DFT (r2SCAN) gives Yb2Pd3AuSi4 (P-4m2) a wavelength of the dip in R(λ) of 400 nm and a reflectance at the dip of 32 %.
DFT (r2SCAN) predicts that intermetallic MoIrPt2 (Pmm2) has a wavelength of the dip in R(λ) of 720 nm and a reflectance at the dip of 66 %.
DFT (r2SCAN) gives intermetallic Mg2Ag9Zn (P4/mmm) a wavelength of the dip in R(λ) of 440 nm and a reflectance at the dip of 49 %.
DFT (r2SCAN) predicts that intermetallic Ti3NbRh2 (P4/mmm) has a wavelength of the dip in R(λ) of 440 nm and a reflectance at the dip of 49 %.
DFT (r2SCAN) predicts that intermetallic ScZr2Ru (P4mm) has a wavelength of the dip in R(λ) of 540 nm and a reflectance at the dip of 47 %.
DFT (r2SCAN) predicts that TiVSnC (titanium vanadium tin carbide) (P-3m1) has a wavelength of the dip in R(λ) of 560 nm and a reflectance at the dip of 44 %.
DFT (r2SCAN) predicts that CaPdSi2 (calcium palladium silicide) (Cmcm) has a wavelength of the dip in R(λ) of 510 nm and a reflectance at the dip of 34 %.
DFT (r2SCAN) gives AuSnSe2 (gold tin selenide) (R-3m) a wavelength of the dip in R(λ) of 610 nm and a reflectance at the dip of 42 %.
DFT (r2SCAN) gives intermetallic SrLa2Co (R-3m) a wavelength of the dip in R(λ) of 550 nm and a reflectance at the dip of 52 %.
DFT (r2SCAN) predicts that ZrNiRhIr (Pmmm) has a wavelength of the dip in R(λ) of 670 nm and a reflectance at the dip of 48 %.
DFT (r2SCAN) gives SnTa3S8 (tin tantalum sulfide) (P63mc) a wavelength of the dip in R(λ) of 540 nm and a reflectance at the dip of 30 %.
DFT (r2SCAN) predicts that Sc6In2CO (Fm-3m) has a wavelength of the dip in R(λ) of 570 nm and a reflectance at the dip of 43 %.
r2SCAN+rVV10 gives intermetallic SrRhBi2 (P4/nmm) a wavelength of the dip in R(λ) of 720 nm and a reflectance at the dip of 57 %.
DFT (r2SCAN) gives CoNi2As4 (C2/m) a wavelength of the dip in R(λ) of 450 nm and a reflectance at the dip of 52 %.
DFT (r2SCAN) gives intermetallic LaNi2Pt (R-3m) a wavelength of the dip in R(λ) of 500 nm and a reflectance at the dip of 47 %.
DFT (r2SCAN) predicts that BaLaPd4 (F-43m) has a wavelength of the dip in R(λ) of 470 nm and a reflectance at the dip of 47 %.
DFT (r2SCAN) gives ScIr6Ga5 (Cmmm) a wavelength of the dip in R(λ) of 510 nm and a reflectance at the dip of 42 %.
DFT (r2SCAN) gives intermetallic BaRhCu (P-6m2) a wavelength of the dip in R(λ) of 480 nm and a reflectance at the dip of 45 %.
DFT (r2SCAN) predicts that LaAl3Si2 (lanthanum aluminum silicide) (P6/mmm) has a wavelength of the dip in R(λ) of 550 nm and a reflectance at the dip of 61 %.
DFT (r2SCAN) predicts that Ba2Au2In (Cmmm) has a wavelength of the dip in R(λ) of 550 nm and a reflectance at the dip of 38 %.
r2SCAN+rVV10 gives BaLaTe2 (P63/mmc) a wavelength of the dip in R(λ) of 680 nm and a reflectance at the dip of 11 %.
DFT (r2SCAN) gives intermetallic TmRhIn (P-62m) a wavelength of the dip in R(λ) of 550 nm and a reflectance at the dip of 44 %.
DFT (r2SCAN) predicts that intermetallic TaNiCuAl (F-43m) has a wavelength of the dip in R(λ) of 400 nm and a reflectance at the dip of 41 %.
DFT (r2SCAN) predicts that intermetallic Li2RhAl (F-43m) has a wavelength of the dip in R(λ) of 700 nm and a reflectance at the dip of 63 %.
DFT (r2SCAN) gives ordered Ba0.25Ca0.75Mg2 (R3m) a wavelength of the dip in R(λ) of 460 nm and a reflectance at the dip of 51 %.
DFT (r2SCAN) gives intermetallic TiCrMn2 (Fm-3m) a wavelength of the dip in R(λ) of 420 nm and a reflectance at the dip of 37 %.
DFT (r2SCAN) gives HfTiZnC (hafnium titanium zinc carbide) (R3m) a wavelength of the dip in R(λ) of 540 nm and a reflectance at the dip of 38 %.
DFT (r2SCAN) gives YCuAgSi2 (yttrium copper silver silicide) (I-4m2) a wavelength of the dip in R(λ) of 530 nm and a reflectance at the dip of 44 %.
DFT (r2SCAN) gives Ca2RhPd3As4 (calcium rhodium palladium arsenide) (P-4m2) a wavelength of the dip in R(λ) of 440 nm and a reflectance at the dip of 30 %.
r2SCAN+rVV10 gives Ca2LaMgN (P4/mmm) a wavelength of the dip in R(λ) of 740 nm and a reflectance at the dip of 28 %.
DFT (r2SCAN) gives intermetallic Li3Mg4Cu (P4/mmm) a wavelength of the dip in R(λ) of 520 nm and a reflectance at the dip of 69 %.
r2SCAN+rVV10 gives BaAu2P (barium gold phosphide) (I-4m2) a wavelength of the dip in R(λ) of 670 nm and a reflectance at the dip of 27 %.